Simulation summary

| compound | case | theory | remark | specific resistance added to the clean boundary's [fΩ m²] | specific resistance [fΩ m²] | mean electron reflection probability [%] | Landauer conductance per area [×10¹⁵ S/m²] |
|---|---|---|---|---|---|---|---|
| Zn solute at the fcc Cu Σ3 (112)[1-10] STGB | replacing Cu, 3.19 solute atoms per nm² | PBEsol + Landauer transport | the same calculation in r2SCAN missed its lab check on pure metals' clean boundaries; may not be converged | 0.017 | 0.121 | 12.0 | 0.9934 |